Simulation summary

zircon (ZrSiO$_{4}$), Na$_{Zr}$ defect by HSE06 → highest stable charge 1 e, lowest stable charge -3 e
hydroxylated α-cristobalite SiO$_{2}$(101) (single silanols, 4.9 OH/nm²), band of the umbrella of CH3 bonded to Si (2 modes per cell) at the reacting site after the step O-H* + SiMe3(NC4H8) → O-SiMe2(NC4H8)* + CH4, cell covering 1.6 square nanometres by rev-vdW-DF2 (remark: such values missed their lab check in r2SCAN+rVV10; the product may have lower forms) → harmonic wavenumber (intensity-weighted mean) 1247 cm-1
amorphous oxide of In and Zn in the atomic ratio 1:2, Zn atom (bonded to 4 O and 1 H; to 4 O without the defect; 2.00 Å from the defect) at interstitial H (charge -1; as H on metal; nearest metals In at 1.9 Å, Zn at 2.0 Å, In at 2.2 Å, In at 3.2 Å and In at 3.2 Å) by r2SCAN (remark: such values missed their lab check; a learned potential made the glass; usually not the lowest form at this charge) → quadrupole coupling C_Q of ⁶⁷Zn -19.1 MHz, field-gradient asymmetry η 0.81
a Ga dangling bond (backed by three N) with added Cl near the interface of SiO2 on GaN(1-100), 0.6 Å into the GaN from interface 1 by HSE06 (remark: one site in one model; a metastable level; a lower structure may be missing; this method missed its lab check) → transition level above valence band of GaN (+1/0) 0.21 eV
gas-phase dissociation In(OH)(Me-amd)2⁻ (rearranged) → In(OH)(Me-amd)⁻ + Me-amd, Me-amd: N,N'-dimethylacetamidinato by ωB97M-V//ωB97X-D3(BJ) (remark: not checked against measurements) → dissociation energy at 0 K 1.61 eV
trigonal Ni$_{2}$Al$_{3}$ [P$\bar{3}$m1, #164], Nb diffusion via vacancies, Ni-site substitutional–vacancy pair, vacancy also on the Ni site by PBEsol on r2SCAN geometries (remark: the same calculation in r2SCAN missed its lab check; may not be converged with the cell's size; an upper bound) → activation energy of diffusion at a fixed vacancy concentration 0.84 eV
SiCl adsorbed on Si-terminated Mo$_{3}$Si(110) precovered with 14.8 F per nm², 1.35 nm² of surface per periodic cell by RPBE//rev-vdW-DF2 (remark: the same calculation in rev-vdW-DF2 missed its lab check on clean surfaces; the surface itself rearranges; the layer rearranges into a higher form than its reference, and a lower one may exist; the layer has a lower arrangement that the search missed; may include a further rebuilding of the surface; the clean surface was searched harder than the layer) → change in adsorption energy from the clean surface (positive if weaker) 1.07 eV
one H2 molecule on free-standing pristine monolayer 1H-WS2 by r2SCAN+rVV10 (remark: the gas bonds to the opening on its way, and may stay there; the molecule splits and forms again on the way) → zero-point correction to the energy relative to the free gas (at the transition state for passing through) 0.120 eV
amorphous Ta$_{39}$Al$_{14}$N$_{47}$ with one added W atom, inserted into the largest voids, then relaxed, average over sites by RPBE on r2SCAN geometries (remark: the same calculation in r2SCAN missed its lab check; a learned potential made the glass; single hops understate the barrier to diffusion) → barrier of the easiest single hop 1.27 eV, solution energy at the easiest hop's saddle (against bulk W) 3.60 eV
ordered Hf$_{0.5}$Zr$_{0.5}$O$_{2}$ [Pc, #7], La$_{Zr}$–Y$_{Hf}$, ordered alloy, ground-state structure in each charge state by HSE06 (remark: the pair may not be bound; not checked against measurements) → change in formation energy at a hydrostatic volume change of -1.5% (charge -2, Fermi level at the valence band top) 453 meV, change in formation energy at a hydrostatic volume change of +1.5% (charge -2, Fermi level at the valence band top) -429 meV, change in formation energy at -2% biaxial strain in the (001) plane (charge -2, Fermi level at the valence band top) 772 meV, change in formation energy at +2% biaxial strain in the (001) plane (charge -2, Fermi level at the valence band top) -709 meV, change in formation energy at -1% strain under uniaxial stress along [100] (charge -2, Fermi level at the valence band top) 64 meV, change in formation energy at +1% strain under uniaxial stress along [100] (charge -2, Fermi level at the valence band top) -61 meV
SiFI2 adsorbed on Co/Si-terminated CoSi2(110) by rev-vdW-DF2 (remark: this method missed its lab check) → formation energy (against HF(g), SiH4(g), HI(g) and H2(g)) -4.21 eV
amorphous oxide of In and Ga in the atomic ratio 1:5, O atom (bonded to 2 In and 1 Ga; 3.91 Å from the defect) at an O vacancy (charge 0; the missing O was bonded to 3 Ga; nearest metals Ga at 1.5 Å, Ga at 2.0 Å, Ga at 2.1 Å, In at 3.5 Å and Ga at 3.7 Å) by r2SCAN (remark: such values missed their lab check; a learned potential made the glass) → quadrupole coupling C_Q of ¹⁷O 4.04 MHz, field-gradient asymmetry η 0.48